DFT results

rev-vdW-DF2 gives GeCl4 adsorbed on bare Ru(0001) (coverage 0.99 per nm², reacted: split into GeCl (on Ru) and 3 × Cl (on Ru), 3 Ge-Cl bonds opened) a length of the shortest adsorbate-to-surface Ge-Ru bond of 2.46 angstrom.